When C15 LaCo2 (space group Fd-3m) is calculated with r2SCAN+rVV10, the ΔH$_{f}$ is 0.08 eV atom⁻¹.